Simulation summary

Within PBEsol+DMFT, FeRu4In5 (P4/mmm, #123) is found to have a calculated band gap of 0.00 eV.
Within GGA-PBEsol, ZnSnGePAs (P1, #1) (-2% (001) biaxial strain) is found to have a calculated band gap of 0.00 eV.
Within GGA-PBEsol, Sr2HfRhO6 (Fm-3m, #225) (10 GPa) is found to have a calculated band gap of 0.00 eV.
Within DFT-LDA, PtF2 (P42/mnm, #136) (same cell size and shape as NiF2) (remark: doubtful: a missing or small moment may come from starting with too little spin, or none) is found to have a calculated band gap of 0.00 eV.
Within r2SCAN meta-GGA, GeSi5 (P2/c) (+3% biaxial strain in the (001) plane, other dimensions held) is found to have a calculated band gap of 0.51 eV.
Within AM05, TiW3C2N2 (P3m1, #156) (same cell size and shape as CrW3C2N2) is found to have a calculated band gap of 0.00 eV.
InAl7N2Sb6 (Pmm2, #25) (same cell size and shape as InAl7N2As6) was studied in HSE06 hybrid DFT, where its calculated band gap equals 0.00 eV.
Cd3SnTe3S (Cm, #8) (same cell size and shape as Pb3SnTe3S) was studied in HSE06 hybrid DFT, where its calculated band gap equals 0.91 eV.